First-principles data

Compound; Symmetry; Theory; Result
C18H18N4O8S2Zn; P-1; r²SCAN+rVV10; "carbon 2p occupation number per atom 2.6; occupied C 2p band centre relative to the VBM -5.13 eV; oxygen 2p occupation number per atom 4.9; occupied O 2p band centre relative to the VBM -3.49 eV; sulfur 3p occupation number per atom 3.7; occupied S 3p band centre relative to the VBM -3.45 eV"
Hg2MnTa2Se6; C2/m; r²SCAN+rVV10; "mercury 5d occupation number per atom 10; occupied Hg 5d band center relative to the Fermi level -5.72 eV; manganese 3d occupation number per atom 5.4; occupied Mn 3d band center relative to the Fermi level -3.33 eV; tantalum 5d occupation number per atom 3.7; selenium 4p occupation number per atom 4.5"
SrPt2Zn2; P4/nmm; r2SCAN; "platinum 5d occupation number per atom 9.4; occupied Pt 5d band center relative to the Fermi level -3.11 eV; zinc 3d occupation number per atom 10; occupied Zn 3d band center relative to the Fermi level -7.29 eV"
Bi25FeO39; R3; r²SCAN+U; "bismuth 6s occupation number per atom 1.7; occupied Bi 6s band centre relative to the VBM -8.28 eV; bismuth 6p occupation number per atom 1.4; occupied Bi 6p band centre relative to the VBM -3.44 eV; iron 3d occupation number per atom 5.7; occupied Fe 3d band centre relative to the VBM -4.81 eV"
EuMn2O5; Pbam; r²SCAN+U; "oxygen 2p occupation number per atom 4.9; occupied O 2p band center relative to the Fermi level -3.22 eV"
ordered SnAs0.5P0.5; R-3m; r2SCAN; "tin 5s occupation number per atom 1.5; occupied Sn 5s band center relative to the Fermi level -6.92 eV; tin 5p occupation number per atom 2.1; arsenic 4s occupation number per atom 1.7; occupied As 4s band center relative to the Fermi level -10.87 eV; arsenic 4p occupation number per atom 3.6"
Cr2Ni13; P-1; r2SCAN; "chromium 3d occupation number per atom 5.1; occupied Cr 3d band center relative to the Fermi level -2.43 eV; nickel 3d occupation number per atom 8.8; occupied Ni 3d band center relative to the Fermi level -2.26 eV"
Rb2FePu3O12; C2/m; r²SCAN+U; "rubidium 4p occupation number per atom 6.0; occupied Rb 4p band centre relative to the VBM -9.84 eV; iron 3d occupation number per atom 5.5; occupied Fe 3d band centre relative to the VBM -6.11 eV; plutonium 6d occupation number per atom 1.6; occupied Pu 6d band centre relative to the VBM -3.67 eV"
C16H14O2S; P-1; r²SCAN+rVV10; "carbon 2p occupation number per atom 2.8; occupied C 2p band centre relative to the VBM -5.30 eV; hydrogen 1s occupation number per atom 0.7; occupied H 1s band centre relative to the VBM -6.30 eV; oxygen 2p occupation number per atom 4.6; occupied O 2p band centre relative to the VBM -4.54 eV"
La2Rh3In5; Cmc21; r2SCAN; "indium 5s occupation number per atom 1.1; occupied In 5s band center relative to the Fermi level -5.70 eV; indium 5p occupation number per atom 1.9; occupied In 5p band center relative to the Fermi level -2.73 eV"
Zr2Rh3Ga9; Cmcm; r2SCAN; "zirconium 4d occupation number per atom 3.1; occupied Zr 4d band center relative to the Fermi level -2.78 eV; rhodium 4d occupation number per atom 8.4; occupied Rh 4d band center relative to the Fermi level -3.53 eV; gallium 4s occupation number per atom 1.0; occupied Ga 4s band center relative to the Fermi level -7.53 eV"
CaGaAl; P4/nmm; r2SCAN; "gallium 4s occupation number per atom 1.3; occupied Ga 4s band center relative to the Fermi level -6.26 eV; gallium 4p occupation number per atom 2.9; occupied Ga 4p band center relative to the Fermi level -2.58 eV; aluminum 3p occupation number per atom 2.2; occupied Al 3p band center relative to the Fermi level -4.05 eV"
C10H14O2; P21/c; r²SCAN+rVV10; "carbon 2p occupation number per atom 2.9; occupied C 2p band centre relative to the VBM -5.42 eV; hydrogen 1s occupation number per atom 0.7; occupied H 1s band centre relative to the VBM -5.64 eV; oxygen 2p occupation number per atom 4.2; occupied O 2p band centre relative to the VBM -4.98 eV"
C7H13N3O3; P21; r²SCAN+rVV10; "carbon 2p occupation number per atom 2.5; occupied C 2p band centre relative to the VBM -4.83 eV; hydrogen 1s occupation number per atom 0.6; occupied H 1s band centre relative to the VBM -5.29 eV; oxygen 2p occupation number per atom 4.7; occupied O 2p band centre relative to the VBM -2.55 eV"
Pr5Co19B6; P6/mmm; r2SCAN; "praseodymium 5d occupation number per atom 2.5; occupied Pr 5d band center relative to the Fermi level -2.85 eV; cobalt 3d occupation number per atom 7.8; occupied Co 3d band center relative to the Fermi level -2.33 eV; boron 2p occupation number per atom 2.6; occupied B 2p band center relative to the Fermi level -3.88 eV"
ErHSe; P-6m2; r2SCAN; "erbium 5d occupation number per atom 2.0; hydrogen 1s occupation number per atom 1.2; occupied H 1s band centre relative to the VBM -3.52 eV; selenium 4p occupation number per atom 4.6; occupied Se 4p band centre relative to the VBM -2.71 eV"
Sr11Re4O24; I41/a; r2SCAN; "rhenium 5d occupation number per atom 3.9; occupied Re 5d band centre relative to the VBM -6.75 eV; oxygen 2p occupation number per atom 5.0; occupied O 2p band centre relative to the VBM -4.20 eV"
Sr6Sn2NS; Fm-3m; r²SCAN+rVV10; "tin 5s occupation number per atom 1.7; occupied Sn 5s band center relative to the Fermi level -6.06 eV; tin 5p occupation number per atom 4.1; occupied Sn 5p band center relative to the Fermi level -0.58 eV; nitrogen 2p occupation number per atom 4.9; occupied N 2p band center relative to the Fermi level -1.48 eV"
CoRh4CuGa2; P4/mmm; r2SCAN; "gallium 4s occupation number per atom 1.2; occupied Ga 4s band center relative to the Fermi level -7.27 eV; gallium 4p occupation number per atom 2.2; occupied Ga 4p band center relative to the Fermi level -3.92 eV"
BiPt3O6; Cmmm; r2SCAN; "oxygen 2p occupation number per atom 4.9; occupied O 2p band center relative to the Fermi level -5.63 eV"
Ag4Au8Si; Pmm2; r2SCAN; "silver 4d occupation number per atom 9.9; occupied Ag 4d band center relative to the Fermi level -4.53 eV; gold 5d occupation number per atom 9.7; occupied Au 5d band center relative to the Fermi level -4.54 eV; silicon 3p occupation number per atom 2.9; occupied Si 3p band center relative to the Fermi level -4.03 eV"
BiSc2RuO8; Cmmm; r2SCAN; "ruthenium 4d occupation number per atom 5.6; occupied Ru 4d band centre relative to the VBM -3.96 eV; oxygen 2p occupation number per atom 4.9; occupied O 2p band centre relative to the VBM -3.00 eV"
MgSnMoO6; P42nm; r2SCAN; "tin 5s occupation number per atom 0.6; occupied Sn 5s band centre relative to the VBM -6.83 eV; tin 5p occupation number per atom 0.8; occupied Sn 5p band centre relative to the VBM -4.45 eV; molybdenum 4d occupation number per atom 3.3; occupied Mo 4d band centre relative to the VBM -4.63 eV"
SbXeF7; P21/c; r²SCAN+rVV10; "fluorine 2p occupation number per atom 5.5; occupied F 2p band centre relative to the VBM -2.17 eV"